First-principles data

With GGA-PBE, we obtain for Pb<sub>3</sub>SnTe<sub>4</sub> (P4/mmm) (biaxially strained by -1.2% in the (001) plane) a conduction-band effective mass of 0.13 m₀.
Calculations on PbCd<sub>2</sub>S<sub>3</sub> (Cc) (-2.4% [010] uniaxial strain) with RPBE yield a conduction-band effective mass of 0.65 m₀.
Calculations on Cd<sub>3</sub>ZnS<sub>4</sub> (Cm) (-1.2% [100] uniaxial strain) with GGA-PBEsol yield a conduction-band effective mass of 0.13 m₀.
Calculations on a sheet of BiSbSeTe2 (+0.8% uniaxial strain in its plane, at right angles to a shortest lattice vector) with GGA-PBEsol yield a conduction-band effective mass of 0.09 m₀.
Calculations on Al<sub>2</sub>SeS (R3m) with PBE+D3(BJ) yield a conduction-band effective mass of 0.49 m₀.
With GGA-PBEsol, we obtain for In<sub>2</sub>GaAlS<sub>6</sub> (Cm) (under biaxial strain of +3% in the (010) plane, other dimensions fixed) a conduction-band effective mass of 0.52 m₀.
With GGA-PBE, we obtain for Ge<sub>3</sub>Si<sub>3</sub>N<sub>8</sub> (P-6) a conduction-band effective mass of 0.41 m₀.
With LDA, we obtain for BaSrZr2O6 (Fm-3m) (-1.6% biaxial strain in the (001) plane) a conduction-band effective mass of 0.46 m₀.
With optB88-vdW, we obtain for PbSnZr<sub>2</sub>O<sub>6</sub> (P4/mmm) (remark: doubtful) a conduction-band effective mass of 0.27 m₀.
With PBE+D3(BJ), we obtain for Si<sub>2</sub>GeO<sub>6</sub> (C222) a conduction-band effective mass of 0.55 m₀.
Calculations on Pb2HfZrO6 (R3m) (+2.4% biaxial strain in the (11-20) plane, other dimensions held) with GGA-PBE yield a conduction-band effective mass of 0.40 m₀.
With RPBE, we obtain for a 2D slab of zirconium nitride bromide a conduction-band effective mass of 0.58 m₀.
With r²SCAN, we obtain for SrSc<sub>2</sub>TiO<sub>6</sub> (R32) a conduction-band effective mass of 1.20 m₀.
With GGA-PBEsol, we obtain for LiNaTa<sub>2</sub>O<sub>6</sub> (R3) (remark: doubtful) a conduction-band effective mass of 0.85 m₀.
Calculations on Ga<sub>2</sub>AlN<sub>3</sub> (P6<sub>3</sub>mc) with GGA-PBEsol yield a conduction-band effective mass of 0.21 m₀.
With GGA-PBE, we obtain for Pb<sub>2</sub>HfTiO<sub>6</sub> (Pmm2) (remark: doubtful) a conduction-band effective mass of 1.15 m₀.